Calculated properties

With PBEsol ΔSCF on r2SCAN+rVV10 geometries, we obtain for a surface Co atom (bonded to 7 Si, and to 2 C of the adsorbate; 0.2 Å below the adsorbate-free surface's top heavy atom) beside intact adsorbed hexafluoroacetylacetone (enol) on uncovered (111) face of CoSi2 with a terminal silicon–cobalt–silicon trilayer (at a coverage of 0.91/nm²) (remark: its lab check passed, but had no case like this) a Co 2p3/2 binding energy shift relative to the substrate peak of 0.15 eV.
Calculations on Nb(NMe2)5 adsorbed on hydroxylated α-Al2O3(0001), with 15.3 bridging OH per nm² (intact molecule, surface coverage 0.73 nm^-2) with r2SCAN+rVV10 yield a slab deformation energy of 0.00 eV, an adsorbate distortion energy of 0.03 eV, an adsorbate-surface interaction energy relative to the deformed fragments of -0.91 eV and a nonlocal dispersion contribution to the adsorption energy of -0.66 eV.
With LAK on r2SCAN geometries, we obtain for an O atom (bonded to 2 In and 1 Ga at 1.89 to 2.19 Å) in amorphous InGaO_x (In/Ga = 1/1) (non-defective cell, melt-quench realization 1) (remark: such values missed their lab check; a learned potential made the glass) a C_Q (e²qQ/h) of ¹⁷O of 4.60 MHz.
With RPBE//rev-vdW-DF2, we obtain for the reaction TaCp(NH)(CO)* → TaCp(CO)* + NH* on N-terminated ε-TaN(10-11) (remark: the saddle has no imaginary mode on a rigid slab; the barrier may be too low, as DFT didn't follow the whole path) an activation energy from the adsorbed reactant of 0.32 eV.